Computed values

## cubic NiIr₇ (No. 225)
DFT (r2SCAN) results
remark: without LO-TO splitting
highest zone-center phonon frequency: 212 cm-1